Computed values

evGW0 run on MgAl2GeN4 (Pmn2_1) finished: calculated band gap = 5.67 eV
Boltzmann equation in r2SCAN run on defect chalcopyrite HgAl2S4 finished: fractional contribution of intermode tunnelling to κph at T = 300 K from the phonon Boltzmann equation in r2SCAN = 4.00 %, max-to-min anisotropy ratio of the phonon thermal conductivity at 300 K from r²SCAN BTE calculations = 1.00, 300 K lattice thermal conductivity (LTC) in the lowest-κ direction from r2SCAN Boltzmann transport calculations = 2.61 W/mK, r2SCAN BTE mode-averaged phonon linewidth normalized by frequency at 300 K = 2.20 %, mean κ_lat at T = 300 K obtained by solving the phonon Boltzmann equation with r2SCAN force constants = 2.62 W/mK, average lattice thermal conductivity at 300 K for a grain size of 20 nm (r2SCAN) = 1.11 W/mK
r2SCAN+rVV10 run on K14In4O13 (P2_1/c) finished: net magnetic moment μ = 0.00 Bohr magnetons per atom
r²SCAN run on Sr3GeN3 (R-3) finished: calculated smallest direct band-gap energy Eg,dir = 0.77 eV
a photodiode's simulation (drift-diffusion, with HSE06's gap and AMSET on r2SCAN's bands) run on defect chalcopyrite cadmium indium telluride (I-4) finished: bandwidth (BW) as a photodiode = 10.96 GHz, bandwidth-efficiency product (BEP) = 10.96 GHz, photocurrent density at saturation = 911.3 A/cm², quantum efficiency at a wavelength of 670 nm = 100 %
r²SCAN run on Nd3NTe3 (Pnma) finished: maximum directional lattice thermal conductivity at 300 K from the Boltzmann transport equation with r2SCAN = 2.18 W/mK
r²SCAN run on Cu2B2SeS3 (C2) finished: ρ = 4.57 g/cm3, decomposition energy (negative if stable) = 21 meV atom⁻¹, cohesive energy = 4.32 eV per atom
r2SCAN, for the best-conducting or the mean polarisation run on TmMg3Au2 (Pmc2_1) finished: lowest plasmon energy for the most conductive or the average polarisation = 11.85 eV
r2SCAN+rVV10 run on Sc2BiTe (Pbcm) finished: calculated band gap = 0.00 eV
r2SCAN+rVV10 run on LiLa(CO3)2 (C2/c) finished: net magnetic moment μ = 0.00 Bohr magnetons per atom
r²SCAN run on TiSn9O20 (C2/m) finished: a-axis lattice thermal conductivity at 300 K (r2SCAN, phonon BTE) = 26.09 W/mK, phonon thermal conductivity along b at 300 K from r²SCAN Boltzmann transport calculations = 23.43 W/mK, phonon thermal conductivity along the c axis at 300 K from r2SCAN Boltzmann transport calculations = 21.70 W/mK, Λ50 at 300 K (phonon BTE, r2SCAN) = 73.9 nm, r2SCAN-BTE orientationally averaged lattice thermal conductivity at 300 K in the isotopically pure limit = 24.54 W/mK, 4ph scattering rate Γ_4ph normalised by the total rate for heat-carrying modes at 300 K (BTE with r2SCAN force constants) = 3.6 %
r²SCAN run on hemusite (Cu6SnMoS8) finished: calculated band gap = 0.80 eV
r2SCAN, for the best-conducting or the mean polarisation run on V5GaC2 (Immm), wavelength: 633, thickness: 10 (remark: above a zero of ε1 at 1.08 eV that is too damped to count) finished: lowest plasmon energy for the most conductive or the average polarisation = 22.05 eV
r²SCAN run on Ti2WIn (Fm-3m), (111) surface plane finished: work function Φ = 4.02 eV
derived from AMSET without the carriers' screening of phonons (r2SCAN's bands fitted to HSE06's, with spin-orbit coupling), and from the phonons' Boltzmann equation (r2SCAN+rVV10) run on Lu3CuGeSe7 (P6_3) finished: dimensionless figure of merit at 900 K, optimised over electron concentration, with the phonon thermal conductivity scaled from 300 K = 0.99
r2SCAN+rVV10 run on CaGe3Se4 (R3m) finished: heat of formation = -0.71 eV per atom
r2SCAN+rVV10 run on La4Zn2O (I4/mmm), (105) surface plane finished: work function Φ = 2.80 eV
r²SCAN run on BaMg4Ag (Pmma), (102) surface plane finished: E_surf = 0.62 J m-2
Meep, on r2SCAN+U with the gap of HSE06 run on HfVBr6 (R3) finished: wire grid polarizer contrast ratio at 248 nm = 18.9 dB, TM transmittance of the wire-grid polarizer at 248 nm = 55 %
r²SCAN run on Sr4Te3 (R-3m) finished: net magnetic moment μ = 0.00 Bohr magnetons per atom
r2SCAN+U run on Na3NiO3 (P-1) finished: ρ = 3.10 g/cm3, decomposition energy (negative if stable) = 19 meV atom⁻¹
r²SCAN run on Mn3Nb6O11 (P-3m1) finished: ρ = 6.13 g/cm3, decomposition energy (negative if stable) = -37 meV atom⁻¹, cohesive energy = 6.35 eV per atom
r²SCAN run on GaAl3N4 (Pmn21) finished: bulk modulus K = 207 GPa
r2SCAN with the gap of HSE06, with independent particles run on Al4SiC4 (Pnma) finished: maximum principal long-wavelength index of refraction = 2.71, single-oscillator energy E0 = 6.5 eV
Boltzmann equation in PET-MAD, on a structure that the potential relaxed and DFT didn't run on PtSnS (Pca2_1), temperature: 300 finished: mean phonon thermal conductivity κph at 300 K from the Peierls-Boltzmann equation with a learned interatomic potential = 15.87 W/mK, lattice contribution to the thermal conductivity at 300 K, maximum over all directions (Boltzmann transport, machine-learnt potential) = 17.33 W/mK, MLIP-BTE phonon thermal conductivity at 300 K, minimised over all directions = 13.67 W/mK, ratio of κL along the most conductive direction to that along the least conductive at 300 K (Boltzmann transport, ML interatomic potential) = 1.27, mean phonon thermal conductivity κph at 300 K for isotopically pure material (Boltzmann transport, machine-learned force field) = 16.53 W/mK, average phonon linewidth-to-frequency ratio at 300 K from the Boltzmann transport equation with a machine-learned interatomic potential = 0.32 %
r²SCAN run on Y3Rh6Ga5 (Pmmn), (021) surface plane finished: E_surf = 1.52 J m-2
GGA-PBEsol run on TbScTe (P4/nmm) (remark: 4f moments left out; the magnetic order is undecided) finished: net magnetic moment μ = 0.00 Bohr magnetons per atom
r2SCAN, from the optical spectrum run on Heusler Co2MnSb (Fm-3m) finished: ωp,intra = 5.23 eV
r²SCAN run on CaRh5As2 (Immm) finished: heat of formation = -0.56 eV per atom
r2SCAN+rVV10 run on Bi3Sb (R3m) finished: net magnetic moment μ = 0.00 Bohr magnetons per atom
r2SCAN+U run on Sr4MnTi3O12 (R-3m) finished: average volume per atom = 11.7 Å³ per atom
r²SCAN run on Pt3ZnB (Cmcm), (021) surface plane (remark: perhaps lowered by a distortion) finished: E_surf = 1.48 J m-2